Computed values

crystal; symmetry; system; theory; density of electronic states g(E) within roughly 0.2 eV on either side of the Fermi level [states/eV per atom]
RhPt8Al2; C2/m; (001) surface, 11.8 Å film; r²SCAN; 0.789